According to HSE06, La on Hf's site near the interface of monoclinic HfO2(001) on amorphous SiO2 (0.9 Å into the monoclinic HfO2 from interface 2, at a site bonded to 7 O) (remark: one site in one model; a metastable level; involves a charge at which the stack's own anions bond to each other; this method missed its lab check; includes rebonding) has a total mass-weighted displacement, +1/0 of 7.9 amu^½ Å. At the DD-r2SCAN level, a defect pair of a nitrogen atom occupying an oxygen lattice site and a hydrogen interstitial in c-indium(III) oxide (total magnetization (μB): 1 for q = +1, 0 for q = 0, metastable minimum for q = 0) (remark: one charge is never the lowest (negative U)) shows an offset ΔQ of the potential energy curve minima for charge states +1 and 0 of 2.86 amu^½ Å and a maximum ionic displacement between the +1 and 0 charge states of 0.25 angstrom. At the DD-r2SCAN level, a cobalt atom occupying an aluminum lattice site in alpha-aluminum oxide (space group R-3c, rhombohedral) (total magnetization (μB): 1 for q = +1, 0 for q = 0) (remark: a lower electronic state was found) shows an offset ΔQ of the potential energy curve minima for charge states +1 and 0 of 0.81 amu^½ Å and a maximum ionic displacement between the +1 and 0 charge states of 0.06 angstrom. According to HSE06, a defect pair of a tantalum atom occupying a hafnium lattice site and a hydrogen interstitial in HfZrO4 (HZO) (space group Pc, monoclinic) (total magnetization (μB): 1 for q = -1, 0 for q = -2, metastable minimum for q = -2) has an offset ΔQ of the potential energy curve minima for charge states -1 and -2 of 4.71 amu^½ Å and a maximum ionic displacement between the -1 and -2 charge states of 0.27 angstrom. According to r2SCAN, a defect pair of silicon on the carbon site and a fluorine interstitial in 4H-silicon carbide (C(k) site, total magnetization 0 μ_B (q = +3) and 1 μ_B (q = +2)) (remark: one charge is never the lowest (negative U)) has an offset ΔQ of the potential energy curve minima for charge states +3 and +2 of 3.50 amu^½ Å and a maximum ionic displacement between the +3 and +2 charge states of 0.39 angstrom. At the r2SCAN level, Ba on Hf's site next to Ta on Hf's site in monoclinic HfO2 (space group P21/c) (net spin 0 μB at charge -1 and 1 μB at charge -2) shows an offset ΔQ of the potential energy curve minima for charge states -1 and -2 of 2.26 amu^½ Å and a maximum ionic displacement between the -1 and -2 charge states of 0.23 angstrom. According to r2SCAN, Ga on Zr's site in monoclinic ZrO2 (space group P21/c) (net spin 2 μB at charge +1 and 1 μB at charge 0, in a metastable form at charge 0) (remark: the same atoms are lower as another defect) has an offset ΔQ of the potential energy curve minima for charge states +1 and 0 of 2.72 amu^½ Å and a maximum ionic displacement between the +1 and 0 charge states of 0.24 angstrom. At the HSE06 level, C on Si's site next to F on O's site in alpha-quartz SiO2 (space group P3221) (net spin 0 μB at charge +1 and 1 μB at charge 0, in a metastable form at charge +1) (remark: it has rearranged away from the named sites) shows an offset ΔQ of the potential energy curve minima for charge states +1 and 0 of 2.23 amu^½ Å and a maximum ionic displacement between the +1 and 0 charge states of 0.27 angstrom. According to DD-r2SCAN, a nitrogen atom occupying an oxygen lattice site in anatase (titania) (total magnetization (μB): 1 for q = +2, 0 for q = +1, metastable minimum for q = +1) (remark: one charge is never the lowest (negative U); it has rearranged away from the named sites) has an offset ΔQ of the potential energy curve minima for charge states +2 and +1 of 4.35 amu^½ Å and a maximum ionic displacement between the +2 and +1 charge states of 0.66 angstrom. At the DD-r2SCAN level, a defect pair of a carbon atom occupying an arsenic lattice site and an arsenic-site vacancy in zincblende gallium(III) arsenide (space group F-43m, cubic) (total magnetization (μB): 1 for q = -1, 0 for q = -2) (remark: one charge is never the lowest (negative U); the pair isn't bound at some charges) shows an offset ΔQ of the potential energy curve minima for charge states -1 and -2 of 9.87 amu^½ Å and a maximum ionic displacement between the -1 and -2 charge states of 0.71 angstrom. According to DD-r2SCAN, a germanium atom occupying a lanthanum lattice site in hexagonal lanthana (total magnetization (μB): 0 for q = +1, 1 for q = 0) (remark: one charge is never the lowest (negative U)) has an offset ΔQ of the potential energy curve minima for charge states +1 and 0 of 3.87 amu^½ Å and a maximum ionic displacement between the +1 and 0 charge states of 0.25 angstrom. At the r2SCAN level, a defect pair of a hafnium atom occupying a silicon lattice site and a magnesium atom occupying a silicon lattice site in β-silicon nitride (total magnetization (μB): 0 for q = 0, 1 for q = -1) shows an offset ΔQ of the potential energy curve minima for charge states 0 and -1 of 4.34 amu^½ Å and a maximum ionic displacement between the 0 and -1 charge states of 0.85 angstrom. According to DD-r2SCAN, Cu on Ge's site in rutile GeO2 (space group P42/mnm) (net spin 2 μB at charge -1 and 1 μB at charge -2) has an offset ΔQ of the potential energy curve minima for charge states -1 and -2 of 1.13 amu^½ Å and a maximum ionic displacement between the -1 and -2 charge states of 0.09 angstrom. At the HSE06 level, a fluorine atom occupying an oxygen lattice site in sinoite (disilicon dinitride oxide) (total magnetization (μB): 1 for q = 0, 0 for q = -1, metastable minimum for q = 0) (remark: one charge is never the lowest (negative U); it has rearranged away from the named sites) shows an offset ΔQ of the potential energy curve minima for charge states 0 and -1 of 6.70 amu^½ Å and a maximum ionic displacement between the 0 and -1 charge states of 0.89 angstrom. At the HSE06 level, a Si vacancy near the SiO2/Si0.75Ge0.25(110) interface (Si0.75Ge0.25 strained to Si) (d_int = 2.9 Å in Si0.75Ge0.25 (interface #1), 1NN shell: 2 Ge, 2 Si) (remark: one site in one model; includes a wider rearrangement of the stack; its rebonding leaves an atom further out short of a bond; not converged with the cell's size; this method missed its lab check; includes rebonding) shows a total mass-weighted displacement, 0/-2 of 15.3 amu^½ Å. According to HSE06, a defect pair of substitutional indium and a nickel interstitial in diamond cubic silicon (total magnetization (μB): 0 for q = +1, 1 for q = 0) has an offset ΔQ of the potential energy curve minima for charge states +1 and 0 of 1.35 amu^½ Å and a maximum ionic displacement between the +1 and 0 charge states of 0.08 angstrom. At the r2SCAN level, Ni on Ti's site in tetragonal SrTiO3 (space group I4/mcm) (net spin 0 μB at charge 0 and 1 μB at charge -1) (remark: one charge is never the lowest (negative U); depends on the cell's size; may include a distortion of the host itself) shows an offset ΔQ of the potential energy curve minima for charge states 0 and -1 of 1.85 amu^½ Å and a maximum ionic displacement between the 0 and -1 charge states of 0.13 angstrom. At the r2SCAN level, a defect pair of an arsenic atom occupying a nitrogen lattice site and an arsenic atom occupying a nitrogen lattice site in wurtzite gallium(III) nitride (space group P6_3mc, hexagonal) (total magnetization (μB): 0 for q = +2, 1 for q = +1) shows an offset ΔQ of the potential energy curve minima for charge states +2 and +1 of 3.90 amu^½ Å and a maximum ionic displacement between the +2 and +1 charge states of 0.25 angstrom. According to HISS, N on O's site next to a vacancy of Ga in β-Ga2O3 (space group C2/m) (on the Ga site with 4 O neighbours at a mean 1.84 Å and the O site with 3 Ga neighbours at a mean 1.87 Å, net spin 1 μB at charge +1 and 2 μB at charge 0, in a metastable form at charge +1) (remark: it has rearranged away from the named sites; the same atoms are lower as another defect; one charge is never the lowest (negative U)) has an offset ΔQ of the potential energy curve minima for charge states +1 and 0 of 5.69 amu^½ Å and a maximum ionic displacement between the +1 and 0 charge states of 0.85 angstrom. At the HISS level, a manganese atom occupying an aluminum lattice site in rhombohedral LAO (space group R-3c, rhombohedral) (total magnetization (μB): 3 for q = +1, 4 for q = 0) shows an offset ΔQ of the potential energy curve minima for charge states +1 and 0 of 2.56 amu^½ Å and a maximum ionic displacement between the +1 and 0 charge states of 0.19 angstrom. At the r2SCAN level, a palladium atom occupying an aluminum lattice site in 2H-aluminum nitride (total magnetization (μB): 1 for q = +2, 2 for q = +1) (remark: one charge would lose its carrier to a band) shows an offset ΔQ of the potential energy curve minima for charge states +2 and +1 of 0.99 amu^½ Å and a maximum ionic displacement between the +2 and +1 charge states of 0.11 angstrom. According to HSE06, a defect pair of a lithium atom occupying a zinc lattice site and a nitrogen atom occupying an oxygen lattice site in InGaZnO4 (IGZO) (space group P2/m, monoclinic) (ordered cation arrangement, at the O site with 2 Ga and 2 Zn nearest neighbours, mean distance 2.03 Å, net magnetization 2 μB in charge state +2 and 1 μB in charge state +1, metastable structure in charge state +1) (remark: one charge is never the lowest (negative U)) has an offset ΔQ of the potential energy curve minima for charge states +2 and +1 of 4.82 amu^½ Å and a maximum ionic displacement between the +2 and +1 charge states of 0.51 angstrom. According to HISS, a sodium atom occupying an indium lattice site in zincblende indium(III) phosphide (space group F-43m, cubic) (total magnetization (μB): 0 for q = 0, 1 for q = -1) (remark: the spin is unsure) has an offset ΔQ of the potential energy curve minima for charge states 0 and -1 of 11.16 amu^½ Å and a maximum ionic displacement between the 0 and -1 charge states of 1.05 angstrom.